DFT results

formula  space group  system  functional  result
Hf2Sn2S5Se3  P3m1, No. 156  -  r2SCAN0  calculated widest gap in the density of states around E_F 2.194 eV; calculated energy gap between occupied and unoccupied states 2.194 eV
Mg3Y4Ga  P4/mmm  Ag substituting for Mg (next to 6 Mg and 8 Y), 1 in 12  r2SCAN+D3(BJ)  density of states within about 0.4 eV of the Fermi energy 0.810 states/eV per atom
pyrite-type PdN2  Pa-3  Hf substituting for Pd, 1 in 8  WC  calculated energy gap between occupied and unoccupied states 0.000 eV
TaNb11  Immm  (001) surface, 4.9 Å film  r2SCAN  surface energy per unit area 2.34 J/m²
RbNaPb2SbAs  Cm, No. 8  -  HSE06  calculated band gap E_g 0.53 eV
Zr4ZnGaC2  P-6m2, No. 187  -  r2SCAN  cell length a 3.323 Å; cell parameter along the c axis 14.26 Å; mass density 6.382 g/cm³; average nearest-neighbor distance 2.473 Å; minimum interatomic distance 2.299 Å
Nb3TiC2Ge2  P3m1, No. 156  -  PBEsol  bulk modulus B_0 194 GPa
RuRh2Pt  I4/mmm, No. 139  -  PBEsol  elastic stiffness constant C13 216.8 GPa; elastic stiffness constant C33 489.0 GPa; elastic stiffness constant C44 218.9 GPa; Hill-averaged Poisson ratio 0.254; longitudinal wave velocity of the polycrystalline aggregate 6.049 km s⁻¹; speed of sound (shear waves, polycrystal) 3.476 km s⁻¹